| formula | symmetry | case | theory | remark | result |
|---|---|---|---|---|---|
| GaN (P63mc) at a doping level of 1.2×10²¹ cm⁻³ (2.78% substitution of N by O) | - | periodic array of neutral dopants, at the undoped r2SCAN lattice, no spin-orbit coupling | HSE06 on r2SCAN geometries | this method missed its lab check | rigid-band blue shift of the absorption edge of the undoped host at the same electron density 1.528 eV; electron optical mass (pristine host, rigid-band model, same carrier concentration) 0.446 m0; unscreened ħω_p (undoped host, rigid bands, same electron concentration) 1.94 eV |
| gas-phase dissociative electron attachment e⁻ + SiHEt2 → SiHEt + C2H5⁻ | - | - | CCSD(T)//ωB97X-D3(BJ) | not checked against measurements | thermodynamic threshold energy at 0 K 2.80 eV |
| a-Al2O3 on a-InGaZnO4 | - | model's 21 Al atoms bonded to four O in the amorphous Al2O3 in a stack | PBEsol on HSE06 geometries | atoms' shifts narrowly missed their lab check; one small model of the interface; the frozen core made Al's shifts 12% off in test molecules | mean initial-state ΔBE(Al 2p) relative to the a-Al2O3 interior average -0.04 eV; minimum initial-state Al 2p core-level shift relative to the mean line inside the amorphous Al2O3 -0.64 eV; Al 2p ΔBE_max (initial state, vs. a-Al2O3 interior mean) 0.72 eV |
| CH2C(O)CC(CH)O adsorbed on the Mo (110) facet | - | - | rev-vdW-DF2 | - | d(C_ads–Mo_surf), shortest 2.21 Å; d(O_ads–Mo_surf), shortest 2.15 Å; longest carbon-carbon bond length in the adsorbate 1.47 Å; maximum C–O bond distance in the adsorbate 1.41 Å |
| OH-terminated α-cristobalite SiO2(101) bearing 4.9 single Si–OH groups per square nanometer | - | C atom (in C8H21HfN2O; bonded to 2 H, N and C; one of 4 alike) of the adsorbed product of the step O-Hf(NEt2)3* + H2O → O-Hf(NEt2)2(OH)* + HNEt2 (earlier: Hf(NEt2)4 binds at O-H and loses NEt2 as HNEt2), coverage 0.61 per nm² | r2SCAN on r2SCAN+rVV10 geometries | the product may have lower forms | ground-state partial charge on C from Bader analysis 0.44 e; Bader charge on core-ionised C, counting the hole's positive charge -0.72 e; core-hole-induced increase in the adsorbate's Bader electron count (overestimates CT) 0.08; full span of initial-state C 1s XPS shifts within the set of like atoms (highest − lowest) 0.49 eV |
| InGaZnO4 | P2/m | Cr on Ga's site, Ga and Zn ordered in rows, charge 0, spin 3/2, about Cs symmetry, nucleus: In with 6 O at 2.15 to 2.21 Å, 3.63 Å from the atom with the most spin, mean of 2 alike | r2SCAN on HSE06 geometries | the isotropic part lacks core polarization | Fermi contact hyperfine parameter a of ¹¹⁵In 23.1 MHz; axial hyperfine parameter b for indium-115 (with A∥ = a + 2b) 0.90 MHz |
| polar orthorhombic (Pca21) ZrO2 with Gd on 12.5% of the cation sites and compensating vacancies on 3.12% of the O sites | - | (111) film at 0% biaxial strain, one quasi-random Zr28Gd4O62 cell, single domain, axis 1 the long one and 3 along the polarization as counted from fluorite | PBEsol | not checked against measurements; a more distorted form of the stress-free polar phase is lower | elastic tensor component C11 320 GPa; elastic tensor component C22 347 GPa; elastic tensor component C33 361 GPa; elastic tensor component C23 131 GPa; elastic tensor component C13 117 GPa; elastic tensor component C12 136 GPa |
| clean TiN(100) surface | - | reaction [C2F3O2]* + MoO2Cl2 → Cl* + [C2F3O2]MoO2Cl* at a full inhibitor layer of CF3COOH (bound by CF3COOH → C2O2F3* + ½ H2; 5.6 per nm²), less one molecule per cell,, 1.78 nm² cell | r2SCAN+rVV10 | an unconfirmed saddle | TS bond length of the reacting Mo–O pair 2.78 Å; TS bond length of the reacting Cl–Ti pair 3.59 Å; TS bond length of the reacting Mo–Cl pair 2.40 Å; TS bond length of the reacting O–Ti pair 3.08 Å |